| Formula | Theory | Remark | Result |
|---|---|---|---|
| BiClTe/indium monoselenide vdW heterojunction | r2SCAN+rVV10 | - | binding energy 11.5 meV/Å²; spacing 3.58 Å; interface dipole -0.0453 eV |
| copper tungsten sulfide/tungsten disulfide vdW heterojunction | r2SCAN+rVV10 | - | binding energy 14.5 meV/Å²; spacing 3.32 Å; interface dipole 0.00263 eV |
| yttrium oxyiodide/arsenene vdW heterojunction | r2SCAN+rVV10 | - | binding energy 10.6 meV/Å²; spacing 3.84 Å; interface dipole -0.109 eV |
| PtSTe/hafnium nitride bromide vdW heterojunction | r2SCAN+rVV10 | - | binding energy 13.6 meV/Å²; spacing 3.73 Å; interface dipole 0.102 eV |
| PtSeS/lead iodide vdW heterojunction | r2SCAN+rVV10 | - | binding energy 10.7 meV/Å²; spacing 3.55 Å; interface dipole 0.118 eV |
| CdCl2 on Cu2WS4 | r2SCAN+rVV10 | - | binding energy 9.62 meV/Å²; spacing 3.27 Å; interface dipole -0.0390 eV |
| hafnium disulfide/molybdenum sulfide selenide vdW heterojunction | r2SCAN+rVV10 | - | binding energy 15.5 meV/Å²; spacing 3.34 Å; interface dipole -0.00278 eV |
| CH/hafnium disulfide vdW heterojunction | r2SCAN+rVV10 | unreliable, as it has next to no gap | binding energy 14.0 meV/Å²; spacing 2.79 Å |
| tin monosulfide/WSTe vdW heterojunction | r2SCAN+rVV10 | - | binding energy 19.1 meV/Å²; spacing 3.62 Å; interface dipole 0.111 eV |
| WTeS/tin diselenide vdW heterojunction | r2SCAN+rVV10 | - | binding energy 15.3 meV/Å²; spacing 3.39 Å; interface dipole 0.00150 eV |
| lead(II) oxide/gallium germanium telluride vdW heterojunction | r2SCAN+rVV10 | - | binding energy 10.8 meV/Å²; spacing 3.91 Å; interface dipole -0.0518 eV |
| W0.25Mo0.75Te2/tungsten ditelluride vdW heterojunction | r2SCAN+rVV10 | - | binding energy 17.2 meV/Å²; spacing 3.90 Å; interface dipole 0.0451 eV |